Computed values

1. orthorhombic Ta3Co5 (space group Cmmm, no. 65), under uniaxial strain of -2.4% in the [010] direction: EAM (force field) (remark: doubtful: it relaxed to a cell whose proportions differ from the given one's by over 8%) elastic strain energy 2.154 meV/atom, uniaxial tensile stress (negative in compression) -2.182 GPa
2. Cd2SeTe (space group P3m1), +3% shear strain between [0001] and [11-20]: DFT-LDA elastic strain energy 1.062 meV/atom, shear stress σs 0.372 GPa
3. monoclinic In4GaSb2As3 (space group Cm, no. 8), -1% (100) biaxial strain: DFT (PBEsol) elastic strain energy 2.227 meV/atom, mean biaxial stress (tension positive) -1.047 GPa
4. trigonal Ge6SiC (space group P3m1, no. 156), -3.6% (0001) biaxial strain: PET-OMat-S (machine-learned potential) elastic strain energy 27.63 meV/atom, mean biaxial stress (tension positive) -6.280 GPa
5. Mg3N2 (space group P-3m1), -3% biaxial strain in the (11-20) plane: MACE-MPA-0 (machine-learned potential) elastic strain energy 14.00 meV/atom, mean biaxial stress (tension positive) -6.634 GPa
6. rhombohedral CdGa4P4S (space group R3m, no. 160), +1.5% (10-10) biaxial strain: r2SCAN meta-GGA elastic strain energy 4.664 meV/atom, mean biaxial stress (tension positive) 2.487 GPa
7. rhombohedral Fe4ZnGa3 (space group R-3m, no. 166), uniaxial [1-100] strain of -2.4%, laterally clamped: DFT (PBEsol) (remark: doubtful) elastic strain energy 7.536 meV/atom
8. monoclinic NiAg5In4 (space group C2/m, no. 12), +2.4% (001) biaxial strain: r2SCAN meta-GGA (remark: doubtful) elastic strain energy 6.676 meV/atom
9. KAgHgS2 (space group C2/m), +3% biaxial strain in the (010) plane: DFT (PBEsol) elastic strain energy 4.347 meV/atom, mean biaxial stress (tension positive) 0.856 GPa
10. TiCo2Si6 (space group P-3m1), -1% biaxial strain in the (11-20) plane: PET-OMat-S (machine-learned potential) elastic strain energy 1.940 meV/atom, mean biaxial stress (tension positive) -2.167 GPa
11. tetragonal TaP (space group I4_1md, no. 109), -3% (100) biaxial strain: MACE-MPA-0 (machine-learned potential) elastic strain energy 36.59 meV/atom, mean biaxial stress (tension positive) -13.12 GPa
12. InGaB2As4 (space group P1), -0.75% biaxial strain in the (001) plane: DFT (PBEsol) elastic strain energy 1.062 meV/atom, mean biaxial stress (tension positive) -1.167 GPa